DFT results

Cu5O8 in F-43m, cubic | PET-OMat-S (machine-learned potential) | isotropic shear modulus μ (Hill approximation) 30.53 GPa | modulus of elasticity (Hill average) 83.98 GPa | C11 131.6 GPa | C12 102.3 GPa | C44 49.70 GPa | Voigt-Reuss-Hill Poisson ratio ν_VRH 0.375
Ta3Ag in Pm-3n, cubic | DFT-r2SCAN | Voigt-Reuss-Hill Poisson ratio ν_VRH 0.369 | vL (polycrystal) 4.200 km/s | transverse sound velocity vt of the polycrystalline aggregate 1.911 km/s | θD^el 246.0 K
Ga2Al4N3P3 in Cm, monoclinic, +1% biaxial strain in the (100) plane | DFT-HSE06 | V/N 15.2 Å³ per atom
Nb3Si2 in P4/mbm, tetragonal, -1% biaxial strain in the (110) plane | PET-OMat-S (machine-learned potential) | energy relative to the unstrained structure 3.297 meV per atom | mean in-plane stress (negative in compression) -3.331 GPa
lutetium sulfide (Lu2S3) in Pnma, orthorhombic, -2% uniaxial strain along [001] | DFT-r2SCAN | directionally averaged hole effective mass (harmonic mean) 0.558 m_e | energy relative to the unstrained structure 2.338 meV per atom | axial stress under uniaxial loading (tensile positive) -1.716 GPa
V2MoO8 in Cmm2, orthorhombic | B3LYP | calculated lowest direct band-gap energy E_dir 2.846 eV
Ba2TlNbO6 in R-3, rhombohedral | r2SCANh | calculated energy gap 3.53 eV
BaFe2Ga5 in Immm, orthorhombic | DFT-PBEsol | formation energy per atom -0.22 eV/atom
Ti4CoCu8Al3 in P4/mmm, tetragonal, +1.6% biaxial strain in the (001) plane | DFT-r2SCAN | magnetization M 0.32 μB/atom
Ti3CoPt2Si3 in P3m1, trigonal | DFT-PBEsol | V/N 16.0 Å³ per atom
CCl3F3Ge in C2/m, monoclinic | rVV10 | directionally averaged hole effective mass (harmonic mean) 2.680 m_e
ScTa2Ga4 in I4/mmm, tetragonal, +0.75% biaxial strain in the (001) plane | DFT-PBEsol | mean density of states in a window of roughly ±0.2 eV centred on EF 0.398 states/eV per atom | energy relative to the unstrained structure 1.640 meV per atom | mean in-plane stress (negative in compression) 2.117 GPa
vanadium monotelluride (VTe) in Cmcm, orthorhombic, -1% biaxial strain in the (001) plane | DFT-PBEsol | cell length a 4.149 Å | b 7.116 Å | c-axis lattice parameter 5.585 Å | theoretical density 7.193 g/cm³ | mean nearest-neighbor separation 2.762 Å | strain component in the direction normal to (001) 1.839 %
titanium (Ti) in Pm-3n, cubic | DFT-PBEsol | mean density of states in a window of roughly ±0.2 eV centred on EF 2.415 states/eV per atom | near-EF spin polarization -13.53 % | largest single-site spin moment (m_max) 0.253 μ_B
silver aluminum sulfide (AgAlS2) in Ama2, orthorhombic | DFT-PBEsol | formation energy per atom -0.67 eV/atom
ZnCuMo2O8 in P-1, triclinic | r2SCAN0 | largest single-site spin moment (m_max) 0.782 μ_B